Calculated properties

formula & symmetry & case & method & lattice parameter a [Å] & c [Å] & mean distance between the dopant and its 4 nearest neighbours [Å] & relative change in volume per atom [%] \\
\hline
At₂Cl₂Cs₂Sn & I4/mmm, tetragonal & Ga_Sn center, 1/5 substitution & r2SCAN & 5.601 & 19.29 & 2.742 & -2.184 \\